Crystal & Symmetry & System & Theory & Result \\
\hline
trigonal CdHg$_2$SeTe$_2$ & P3m1 & (11$\bar{2}$0) face, 9.2-Å-thick slab & DFT-LDA & CBM depth below vacuum 4.41 eV \\
TiIrSi$_2$ & - & film, in (010) orientation,, around 9 Å in thickness, indices relative to the ordered structure's axes & DFT (PBEsol) & lattice parameter a 3.824 Å; lattice parameter b 6.282 Å; ⟨d$_{NN}$⟩ 2.385 Å; thickness excluding van der Waals radii 8.739 Å \\
PdSeS & P212121 & - & DFT (PBEsol) & average volume per atom 20.0 Å^3/atom \\
Mg2Sb2Se5S & - & sheet & DFT (PBE) & maximum phonon frequency at Γ (simulation cell) 337.5 cm⁻¹ \\